Simulation summary

DFT-r2SCAN predicts that Ba3Ag2Al4 [C2/m] has a shear elastic modulus of 16.5 GPa, a Young's modulus of elasticity of 43.0 GPa, a Poisson's ratio of 0.30, a ρ of 4.52 g/cm³, a modulus of hydrostatic compression of 35.9 GPa and an elastic anisotropy (universal index) of 2.7. DFT-r2SCAN gives YTiTaO6 [P-31c, #163] a shear elastic modulus of 79.1 GPa, a Young's modulus of elasticity of 205 GPa, a Poisson's ratio of 0.30, a ρ of 6.14 g/cm³, a modulus of hydrostatic compression of 160 GPa and an elastic anisotropy (universal index) of 0.63. DFT-r2SCAN predicts that AgPdO3 [Cmmm, #65] has a shear elastic modulus of 45.9 GPa, a Young's modulus of elasticity of 127 GPa, a Poisson's ratio of 0.38, a ρ of 7.40 g/cm³, a modulus of hydrostatic compression of 176 GPa and an elastic anisotropy (universal index) of 3.3. DFT-r2SCAN gives ScRh2In [Fm-3m] a shear elastic modulus of 81.0 GPa, a Young's modulus of elasticity of 209 GPa, a Poisson's ratio of 0.29, a ρ of 9.30 g/cm³, a modulus of hydrostatic compression of 166 GPa and an elastic anisotropy (universal index) of 0.07. DFT-r2SCAN predicts that TaNiSi [Pnma, #62] has a shear elastic modulus of 108 GPa, a Young's modulus of elasticity of 282 GPa, a Poisson's ratio of 0.30, a ρ of 11.2 g/cm³, a modulus of hydrostatic compression of 238 GPa and an elastic anisotropy (universal index) of 0.28. DFT-r2SCAN gives YRuPdGe2 [I-4m2, #119] a shear elastic modulus of 68.1 GPa, a Young's modulus of elasticity of 176 GPa, a Poisson's ratio of 0.29, a ρ of 8.30 g/cm³, a modulus of hydrostatic compression of 139 GPa and an elastic anisotropy (universal index) of 0.20. DFT-r2SCAN gives TaNb14Fe [P4/mmm] a shear elastic modulus of 30.7 GPa, a Young's modulus of elasticity of 86.9 GPa, a Poisson's ratio of 0.42, a ρ of 9.06 g/cm³, a modulus of hydrostatic compression of 172 GPa and an elastic anisotropy (universal index) of 1.7. DFT-r2SCAN gives Cu6InGe [Pmm2, #25] a shear elastic modulus of 45.7 GPa, a Young's modulus of elasticity of 123 GPa, a Poisson's ratio of 0.35, a ρ of 9.01 g/cm³, a modulus of hydrostatic compression of 134 GPa and an elastic anisotropy (universal index) of 0.23. DFT-r2SCAN gives Y2Ni3IrGe4 [P-4m2, #115] a shear elastic modulus of 60.2 GPa, a Young's modulus of elasticity of 158 GPa, a Poisson's ratio of 0.31, a ρ of 8.61 g/cm³, a modulus of hydrostatic compression of 137 GPa and an elastic anisotropy (universal index) of 0.48. DFT-r2SCAN gives Cr4RuRh [F-43m, #216] a shear elastic modulus of 129 GPa, a Young's modulus of elasticity of 332 GPa, a Poisson's ratio of 0.29, a ρ of 9.40 g/cm³, a modulus of hydrostatic compression of 258 GPa and an elastic anisotropy (universal index) of 0.12. DFT-r2SCAN predicts that V4WRu3 [Pmmm] has a shear elastic modulus of 111 GPa, a Young's modulus of elasticity of 292 GPa, a Poisson's ratio of 0.31, a ρ of 10.5 g/cm³, a modulus of hydrostatic compression of 261 GPa and an elastic anisotropy (universal index) of 0.02. DFT-r2SCAN predicts that Sr2PdCu4Ge3 [P-4m2] has a shear elastic modulus of 34.1 GPa, a Young's modulus of elasticity of 90.2 GPa, a Poisson's ratio of 0.32, a ρ of 6.83 g/cm³, a modulus of hydrostatic compression of 84.5 GPa and an elastic anisotropy (universal index) of 0.30. DFT-r2SCAN predicts that GaVO4 [Pnc2, #30] has a shear elastic modulus of 70.9 GPa, a Young's modulus of elasticity of 190 GPa, a Poisson's ratio of 0.34, a ρ of 5.24 g/cm³, a modulus of hydrostatic compression of 197 GPa and an elastic anisotropy (universal index) of 2.2. DFT-r2SCAN gives CsCl-type ScCo a shear elastic modulus of 66.4 GPa, a Young's modulus of elasticity of 163 GPa, a Poisson's ratio of 0.23, a ρ of 5.58 g/cm³, a modulus of hydrostatic compression of 101 GPa and an elastic anisotropy (universal index) of 0.07. DFT-r2SCAN gives YCu2GaSi [I4mm, #107] a shear elastic modulus of 61.2 GPa, a Young's modulus of elasticity of 156 GPa, a Poisson's ratio of 0.27, a ρ of 6.43 g/cm³, a modulus of hydrostatic compression of 114 GPa and an elastic anisotropy (universal index) of 0.21. DFT-r2SCAN gives Y3Au2In4 [C2/m] a shear elastic modulus of 36.8 GPa, a Young's modulus of elasticity of 94.8 GPa, a Poisson's ratio of 0.29, a ρ of 8.59 g/cm³, a modulus of hydrostatic compression of 71.5 GPa and an elastic anisotropy (universal index) of 0.45. DFT-r2SCAN gives Zr2RuPtSb2 [I-42d] a shear elastic modulus of 68.3 GPa, a Young's modulus of elasticity of 178 GPa, a Poisson's ratio of 0.30, a ρ of 9.41 g/cm³, a modulus of hydrostatic compression of 149 GPa and an elastic anisotropy (universal index) of 0.01. r2SCAN+rVV10 predicts that RbCaScCl6 [P-31c, #163] has a shear elastic modulus of 6.5 GPa, a Young's modulus of elasticity of 17.1 GPa, a Poisson's ratio of 0.33, a ρ of 2.28 g/cm³, a modulus of hydrostatic compression of 12.9 GPa and an elastic anisotropy (universal index) of 3.1. DFT-r2SCAN predicts that murchisite (Cr5S6) has a shear elastic modulus of 26.0 GPa, a Young's modulus of elasticity of 70.6 GPa, a Poisson's ratio of 0.36, a ρ of 4.11 g/cm³, a modulus of hydrostatic compression of 82.4 GPa and an elastic anisotropy (universal index) of 3.2. In the lab, it shows a density of 4.261 g/cm³ (x-ray). DFT-r2SCAN predicts that Ca2LaNbO6 [R3] has a shear elastic modulus of 49.8 GPa, a Young's modulus of elasticity of 132 GPa, a Poisson's ratio of 0.32, a ρ of 4.71 g/cm³, a modulus of hydrostatic compression of 119 GPa and an elastic anisotropy (universal index) of 0.48. DFT-r2SCAN predicts that Sc6Sn2O [Fm-3m] has a shear elastic modulus of 46.0 GPa, a Young's modulus of elasticity of 117 GPa, a Poisson's ratio of 0.27, a ρ of 4.84 g/cm³, a modulus of hydrostatic compression of 85.1 GPa and an elastic anisotropy (universal index) of 0.86. DFT-r2SCAN gives Pt3SnBi2 [Cmcm, #63] a shear elastic modulus of 34.6 GPa, a Young's modulus of elasticity of 94.8 GPa, a Poisson's ratio of 0.37, a ρ of 14 g/cm³, a modulus of hydrostatic compression of 122 GPa and an elastic anisotropy (universal index) of 0.64. DFT-r2SCAN predicts that Zr2Se3 [P-31c, #163] has a shear elastic modulus of 43.8 GPa, a Young's modulus of elasticity of 108 GPa, a Poisson's ratio of 0.24, a ρ of 5.87 g/cm³, a modulus of hydrostatic compression of 68.1 GPa and an elastic anisotropy (universal index) of 0.25. DFT-r2SCAN gives CrRu5 [Cm, #8] a shear elastic modulus of 176 GPa, a Young's modulus of elasticity of 437 GPa, a Poisson's ratio of 0.24, a ρ of 11.5 g/cm³, a modulus of hydrostatic compression of 281 GPa and an elastic anisotropy (universal index) of 0.02. DFT-r2SCAN gives TiNiPt2 [P4/mmm, #123] a shear elastic modulus of 121 GPa, a Young's modulus of elasticity of 311 GPa, a Poisson's ratio of 0.29, a ρ of 14.8 g/cm³, a modulus of hydrostatic compression of 243 GPa and an elastic anisotropy (universal index) of 0.30. DFT-r2SCAN predicts that La2Pd6Ga [R-3m, #166] has a shear elastic modulus of 35.2 GPa, a Young's modulus of elasticity of 96.1 GPa, a Poisson's ratio of 0.36, a ρ of 9.53 g/cm³, a modulus of hydrostatic compression of 117 GPa and an elastic anisotropy (universal index) of 0.24. DFT-r2SCAN gives NiRh4Al5 [P4/mmm, #123] a shear elastic modulus of 104 GPa, a Young's modulus of elasticity of 267 GPa, a Poisson's ratio of 0.29, a ρ of 7.77 g/cm³, a modulus of hydrostatic compression of 207 GPa and an elastic anisotropy (universal index) of 0.27. r2SCAN+U+rVV10 gives K2Mo2O5(C2O4)2·2H2O [P2_1/c, #14] a shear elastic modulus of 14.3 GPa, a Young's modulus of elasticity of 36.1 GPa, a Poisson's ratio of 0.27, a ρ of 2.77 g/cm³, a modulus of hydrostatic compression of 23.7 GPa and an elastic anisotropy (universal index) of 1.3. DFT-r2SCAN gives SnMoO4 [I4_1md, #109] a shear elastic modulus of 98.2 GPa, a Young's modulus of elasticity of 258 GPa, a Poisson's ratio of 0.31, a ρ of 6.55 g/cm³, a modulus of hydrostatic compression of 227 GPa and an elastic anisotropy (universal index) of 1.8. DFT-r2SCAN predicts that spinel MgAl2S4 has a shear elastic modulus of 39.7 GPa, a Young's modulus of elasticity of 103 GPa, a Poisson's ratio of 0.30, a ρ of 2.60 g/cm³, a modulus of hydrostatic compression of 87.4 GPa and an elastic anisotropy (universal index) of 1.5. DFT-r2SCAN predicts that Mg3NiPt2In3 [P-62m, #189] has a shear elastic modulus of 36.1 GPa, a Young's modulus of elasticity of 96.1 GPa, a Poisson's ratio of 0.33, a ρ of 8.91 g/cm³, a modulus of hydrostatic compression of 88.1 GPa and an elastic anisotropy (universal index) of 1.2. r2SCAN+rVV10 gives Co(C2H8N2)(C2O4) [P-1, #2] a shear elastic modulus of 15.4 GPa, a Young's modulus of elasticity of 40.4 GPa, a Poisson's ratio of 0.31, a ρ of 2.16 g/cm³, a modulus of hydrostatic compression of 27.1 GPa and an elastic anisotropy (universal index) of 8.6.